First-principles data

r2SCAN meta-GGA gives TaSiGe [P3112, #151] (-2.4% uniaxial strain along [0001], other dimensions held) a mean NN distance of 2.565 Å, a minimum first-shell coordination distance d_min of Ge of 2.553 Å and a distance from Ge to its farthest first-shell neighbor of 2.884 Å.

r2SCAN meta-GGA predicts that Pt7Al [Fm-3m, #225] (+3% uniaxial strain along [111], other dimensions held) has a mean NN distance of 2.771 Å, a minimum first-shell coordination distance d_min of Pt of 2.771 Å and a distance from Pt to its farthest first-shell neighbor of 2.827 Å.

r2SCAN meta-GGA gives Pd7In [I4/mmm, #139] (-4.5% uniaxial strain along [001], other dimensions held) a mean NN distance of 2.726 Å, a minimum first-shell coordination distance d_min of In of 2.751 Å and a distance from In to its farthest first-shell neighbor of 2.794 Å.

r2SCAN meta-GGA gives SrCuTeO6 [P-31c, #163] (+2.4% biaxial strain in the (0001) plane, other dimensions held) a mean NN distance of 2.010 Å, a minimum first-shell coordination distance d_min of Te of 1.934 Å and a distance from Te to its farthest first-shell neighbor of 1.934 Å.

r2SCAN meta-GGA gives Sr4WSnO8 [P4/mmm, #123] (+4.5% uniaxial strain along [100], other dimensions held) a mean NN distance of 2.161 Å, a minimum first-shell coordination distance d_min of W of 1.990 Å and a distance from W to its farthest first-shell neighbor of 2.080 Å.

r2SCAN+D3(BJ) gives C26H12Br4FeO2S12 [C2/c] (+2% biaxial strain in the (001) plane, other dimensions held) a mean NN distance of 1.403 Å, a minimum first-shell coordination distance d_min of H of 1.080 Å and a distance from H to its farthest first-shell neighbor of 1.083 Å.

HSE06 hybrid DFT gives NaTiSe4 [P21/c, #14] (+3% biaxial strain in the (010) plane, other dimensions held) a mean NN distance of 2.487 Å, a minimum first-shell coordination distance d_min of Na of 3.005 Å and a distance from Na to its farthest first-shell neighbor of 3.786 Å.

HSE06 hybrid DFT predicts that rhombohedral BaBiO3 [R-3] (+1.2% shear strain between [0001] and [11-20]) (remark: doubtful: the cells may differ in a second way, such as a distortion that only some of them made, so their differences needn't come from the stated change) has a mean NN distance of 2.246 Å, a minimum first-shell coordination distance d_min of Ba of 2.685 Å and a distance from Ba to its farthest first-shell neighbor of 2.793 Å.

r2SCAN meta-GGA gives GaIn2AlN4 [P4/mmm] (on the lattice of ScIn2AlN4) a mean NN distance of 2.252 Å and a mean Ga-site bond distance (CN = 6) of 2.256 Å.

r2SCAN meta-GGA predicts that Sc2OS2 [P4/nmm, #129] (+3.6% biaxial strain in the (001) plane, other dimensions held) has a mean NN distance of 2.329 Å, a minimum first-shell coordination distance d_min of S of 2.359 Å and a distance from S to its farthest first-shell neighbor of 2.812 Å.

HSE06 hybrid DFT predicts that SrCF [C2/m, #12] (-4.5% biaxial strain in the (001) plane, other dimensions held) has a mean NN distance of 2.045 Å, a minimum first-shell coordination distance d_min of C of 1.243 Å and a distance from C to its farthest first-shell neighbor of 1.243 Å.

r2SCAN meta-GGA gives ZrNi3Ge2Si2 [Pm, #6] (+5.4% shear strain between [010] and [100]) a mean NN distance of 2.347 Å and a minimum first-shell coordination distance d_min of Ni of 2.222 Å.

HSE06 hybrid DFT predicts that sodium hexafluoroiridate(IV) [P-31m, #162] (+1% biaxial strain in the (0001) plane, other dimensions held) has a mean NN distance of 2.029 Å, a minimum first-shell coordination distance d_min of F of 1.941 Å and a distance from F to its farthest first-shell neighbor of 1.941 Å.

r2SCAN meta-GGA gives SrCaSc4O8 [Amm2] (on the lattice of SrCaY4O8) a mean NN distance of 2.228 Å and a mean Sc-site bond distance (CN = 6) of 2.249 Å.

HSE06 hybrid DFT gives InAl3As3P [Amm2, #38] (+3% shear strain between [100] and [001]) a mean NN distance of 2.451 Å, a minimum first-shell coordination distance d_min of In of 2.557 Å and a distance from In to its farthest first-shell neighbor of 2.583 Å.

HSE06 hybrid DFT gives orthorhombic perovskite BTO (+3.6% shear strain between [001] and [010]) a mean NN distance of 2.044 Å, a minimum first-shell coordination distance d_min of Ti of 1.805 Å and a distance from Ti to its farthest first-shell neighbor of 2.323 Å.

HSE06 hybrid DFT gives Ba6SSe3Te2 [C2/m, #12] (-2.4% biaxial strain in the (100) plane, other dimensions held) a mean NN distance of 3.247 Å, a minimum first-shell coordination distance d_min of Ba of 3.204 Å and a distance from Ba to its farthest first-shell neighbor of 3.459 Å.

r2SCAN meta-GGA predicts that Mg7Bi2 [P-31m] (on the lattice of In7Bi2) has a mean NN distance of 3.340 Å and a mean Mg-site bond distance (CN = 12) of 3.402 Å.

HSE06 hybrid DFT predicts that AuScTe2 [I-42d] (on the lattice of AgScTe2) has a mean NN distance of 2.807 Å and a mean Au-site bond distance (CN = 4) of 2.800 Å.

r2SCAN meta-GGA predicts that tritungsten carbide [Pnma, #62] (on the lattice of Cr3C) has a mean NN distance of 2.026 Å and a mean W-site bond distance (CN = 2) of 2.037 Å.

r2SCAN meta-GGA gives Mg4In3Sn [P4/mmm, #123] (on the lattice of Mg4In3Ga) a mean NN distance of 3.095 Å and a mean Sn-site bond distance (CN = 12) of 3.139 Å.

HSE06 hybrid DFT predicts that fergusonite LaNbO4 [C2/c] (+0.75% shear strain between [100] and [010]) has a mean NN distance of 1.961 Å, a minimum first-shell coordination distance d_min of Nb of 1.839 Å and a distance from Nb to its farthest first-shell neighbor of 1.893 Å.

r2SCAN meta-GGA gives WTiTa2O8 [Cm, #8] (on the lattice of WTiV2O8) a mean NN distance of 1.884 Å and an average first-shell bond length around the Ta site of 2.017 Å.

r2SCAN meta-GGA predicts that hcp Fe [P63/mmc] (+1.2% shear strain between [11-20] and [1-100]) has a mean NN distance of 2.379 Å, a minimum first-shell coordination distance d_min of Fe of 2.379 Å and a distance from Fe to its farthest first-shell neighbor of 2.446 Å.

HSE06 hybrid DFT predicts that Ca2HfTiO6 [I4/m, #87] (+2.4% uniaxial strain along [100], other dimensions held) has a mean NN distance of 2.068 Å, a minimum first-shell coordination distance d_min of Ti of 1.936 Å and a distance from Ti to its farthest first-shell neighbor of 1.977 Å.

r2SCAN meta-GGA gives Cu3SbS4 [P-43m] (on the lattice of Cu3AsS4) a mean NN distance of 2.258 Å and a mean Sb-site bond distance (CN = 4) of 2.408 Å.

HSE06 hybrid DFT gives Cs2AgSbF6 [Fm-3m, #225] (on the lattice of Cs2KSbF6) a mean NN distance of 2.480 Å and a mean Ag-site bond distance (CN = 6) of 2.575 Å.

r2SCAN meta-GGA gives perovskite lanthanum titanium trioxide [Pnma, #62] (+6.75% shear strain between [010] and [001]) a mean NN distance of 2.101 Å, a minimum first-shell coordination distance d_min of La of 2.470 Å and a distance from La to its farthest first-shell neighbor of 2.814 Å.

r2SCAN meta-GGA gives Sc4SnAsTe2 [P2/m, #10] (on the lattice of Sc4GeAsTe2) a mean NN distance of 2.786 Å and a mean Sn-site bond distance (CN = 6) of 2.803 Å.

r2SCAN meta-GGA predicts that Sr2IrPtSi2 [P-4m2, #115] (+3.6% shear strain between [100] and [001]) has a mean NN distance of 2.676 Å, a minimum first-shell coordination distance d_min of Sr of 3.186 Å and a distance from Sr to its farthest first-shell neighbor of 3.456 Å.

r2SCAN meta-GGA gives In5Al3As5Sb3 [R3m, #160] (on the lattice of In5Ga3As5Sb3) a mean NN distance of 2.612 Å and a mean Al-site bond distance (CN = 4) of 2.591 Å.

DFT (PBEsol) gives Mn3Co2PtNi2 [Fmm2] (+2.4% biaxial strain in the (001) plane, other dimensions held) (remark: doubtful) a mean NN distance of 2.514 Å, a minimum first-shell coordination distance d_min of Pt of 2.557 Å and a distance from Pt to its farthest first-shell neighbor of 2.594 Å.